Simulation summary

HSE12s predicts that Cu4NiSn in C2, #5 (on the lattice of Cu4AuSn) has an average DOS within approximately ±0.2 eV of the Fermi level of 0.228 states/eV per atom. GGA-PBEsol gives CoNi3Cu4 in Cmm2 a longitudinal wave velocity of the polycrystalline aggregate of 5.674 km/s, an aggregate shear-wave velocity VS of 2.891 km/s and a ΘD (elastic) of 436.0 K. AM05 gives RuNiAg2Al6 in Amm2, #38 an average DOS within approximately ±0.2 eV of the Fermi level of 0.341 states/eV per atom. HSE gives cubic perovskite cesium magnesium fluoride (started as P4/mbm) a formation energy per atom of -3.28 eV per atom. GGA-PBEsol predicts that ZrCoCu4 in F-43m has an average DOS within approximately ±0.2 eV of the Fermi level of 0.839 states/eV per atom, a spin polarisation of the electronic states near the Fermi level of -33.94 % and a maximum atom-resolved spin moment of 0.746 Bohr magnetons. GGA-PBEsol predicts that Mg2VO3 in Immm, #71 has a formation energy per atom of -2.44 eV per atom. MACE-MPA-0 (machine-learned potential) predicts that Fe2Co3Ga in P-3m1, #164 (+2% biaxial strain in the (0001) plane) has an E_strain of 12.79 meV per atom and a mean biaxial stress (tension positive) of 8.403 GPa. SevenNet-0 (machine-learned potential) predicts that Nb2AsP in Cm, #8 (+1.5% uniaxial strain along [001]) has an E_strain of 1.823 meV per atom and a uniaxial tensile stress (negative in compression) of 2.239 GPa.